[PBE] NbRuN2 (P4/mmm): density of states within about 0.2 eV of the Fermi level = 0.534 states/eV per atom, mean Fermi velocity = 3.987 10⁵ m/s
[revPBE] SiGe (P63/mmc): density of states within about 0.2 eV of the Fermi level = 0.463 states/eV per atom
[LDA] gallium(III) sulfide (Ga2S3) (R-3c), on the lattice of In2S3 (remark: doubtful): density of states within about 0.2 eV of the Fermi level = 0.039 states/eV per atom
[PBE] VC2 (P6/mmm), on the lattice of VB2: density of states within about 0.2 eV of the Fermi level = 0.702 states/eV per atom, mean Fermi velocity = 5.248 10⁵ m/s, largest spin moment on one atom = 0.000 μB